Simulation summary

Compound, Symmetry, System, Functional, Remark, Result
DyHg, Pm-3m, "(110) surface, 5.2 Å film", LDA (VWN), doubtful: it includes the strain energy of another functional's geometry, γ_surf 1.1 J m-2
ZrW2O8, Pmn21, "F substituting for O (site 4 of 6), 1 in 32", DFT-r2SCAN, -, total magnetization of the cell 1 μ_B; highest spin magnetic moment among all atomic sites 0.366 μ_B
CuMg2Ca2, R-3m, "(11-20) facet, 5.2 Å thin film", HISS, -, DOS near E_F (about ±0.2 eV) 0.564 states/eV per atom
GaPtTi, P63/mmc, "point defect Ta_Ti, 1 in every 12 substituted", LDA (VWN), -, DOS near E_F (about ±0.4 eV) 0.676 states/eV per atom
MgSc6In, P4/mmm, -, mBEEF, -, DOS near E_F (about ±0.4 eV) 1.402 states/eV per atom
ordered Ta0.75Nb1.25C, P3m1, "point defect W_Ta (site 1 of 3), 1 in every 12 substituted", DFT-HSE06, doubtful: it includes the strain energy of another functional's geometry, energy of substitution 1.1 eV
CsCl2, C2/m, "(010) facet, 11.8 Å thin film", DFT-PBEsol, -, γ_surf 0.2 J m-2
Pd2Au2Bi, -, "(100) film, about 14 Å thick (on the ordered crystal's own axes), with Pt for the outermost Au", optPBE-vdW, "doubtful: the cells may differ in a second way, such as a distortion that only some of them made, so their differences needn't come from the stated change", electron work function 4.7 eV
ordered HgSe0.5Te0.5, R3m, "point defect Se_i⁰, vs. pure elements, 32 atoms/cell", TM, doubtful: it includes the strain energy of another functional's geometry, energy of formation 0.0 eV
Pd7ScSr2P3, I-4m2, "point defect K_Sr, 1 in every 4 substituted", DFT-r2SCAN, -, DOS near E_F (about ±0.4 eV) 0.418 states/eV per atom
Ni2Zr6Si5Ge, P1, dopant pair: middle, HSE12s, -, DOS near E_F (about ±0.4 eV) 0.369 states/eV per atom
VTiO3, R3c, -, OFR2, not the ground state; doubtful: it includes the strain energy of another functional's geometry, formation enthalpy -2.8 eV atom⁻¹
AgBC4N4, P-43m, "Ni substituting for Ag, 1 in 4", DFT-r2SCAN, -, total magnetization of the cell 1 μ_B; highest spin magnetic moment among all atomic sites 1.005 μ_B
Al2Ga4AsSb5, C2, -, HSE12s, -, calculated minimum vertical band gap 1.209 eV
Co2CrGe Heusler alloy, -, "point defect V_Ge⁰, cell size N_atoms = 32", PBEsol+DMFT, -, largest long-lived d-shell local moment in the paramagnetic state 2.898 μ_B; instantaneous d-shell moment (maximum over sites) 3.275 μ_B
Ag3NO3Se, R3c, "point defect Be_N, 1 in every 4 substituted", DFT-PBEsol, -, energy of substitution 0.2 eV
La8P3Se5, R-3m, "point defect V_Se⁰ (site 2 of 3), cell size N_atoms = 32", DFT-HSE06, -, DOS near E_F (about ±0.4 eV) 0.376 states/eV per atom
SnSb2Te4, R-3m, "S substituting for Te (3-fold site), 1 in 16", DFT (LDA), doubtful: it includes the strain energy of another functional's geometry, energy of substitution -0.2 eV
Sc4S5Se, C2/m, -, DFT-PBEsol, -, a-axis lattice constant 15.98 Å; b 3.681 Å; lattice parameter c 7.557 Å; lattice angle β of the conventional cell 105.7 °
Nb2WSi3C6, P3m1, "Sn substituting for C (site 1 of 6), 1 in 24", vdW-DF2, -, energy of substitution 6.4 eV
CoScBN, P4/nmm, "point defect In_Sc, 1 in every 8 substituted", mBEEF, -, energy of substitution 5.0 eV
PtMgBaGe2, I-4m2, "(100) facet, 6.6 Å thin film", DFT-r2SCAN, -, electron work function 3.4 eV
ordered W0.5Mo0.5, Fd-3m, -, DFT-r2SCAN, -, average volume per atom 16 Å³ per atom
sodium gallate (NaGaO2), -, "(010) thin film, approximately 7 Å thick", WC, -, electron affinity 3.2 eV